Q: What does r2SCAN give for In2Ga3O6N [P3m1, No. 156]?
A: The average volume per atom is 11.5 Å^3/atom.

Q: What does HSE06 give for LaYScAlO6 [P21]?
A: The average volume per atom is 11.6 Å^3/atom.

Task: estimate the r2SCAN result for LuMgHf2N4 [I-4m2, No. 119].
Answer: total magnetic moment per atom 0.00 μB per atom

Task: estimate the AMSET without the carriers' screening of phonons (r2SCAN's bands fitted to HSE06's, with spin-orbit coupling) result for MgGa2GeSb4 [I-42m, No. 121] (temperature: 600, bands: hse06, carriers: electrons, doping: 19).
Answer: polar optical phonon scattering rate of electrons in the pure crystal at 600 K 6.1 per ps and thermoelectric power from AMSET for 10¹⁹ electrons/cm³ at 600 K -174 μV/K

Task: estimate the r2SCAN+rVV10 result for CsCu2Br3 (131) [Cmcm, No. 63].
Answer: γ_surf 0.22 J/m²

Q: What does r2SCAN give for LiTi3C2O2 (0001) [R-3m, No. 166]?
A: The γ_surf is 1.00 J/m².

Q: What does r2SCAN give for TaS2 [P63mc, No. 186]?
A: The minimum ħω_p over polarizations is 0.54 eV, the principal plasma energy ratio ħω_p,mid/ħω_p,max is 1, the solar absorptance α_s (flat surface) is 70 %, the T_vis (daylight, 10 nm thick film) is 72 %, the plasmonic FOM (−Re ε/Im ε) at 633 nm is 0.00 and the reflectance (633 nm) is 22 %.

Q: What does r2SCANh, of the electrons alone, at long wavelengths give for CdInGaGeN4 [Pc]?
A: The birefringence δ is 0.043 and the refractive index is 2.428.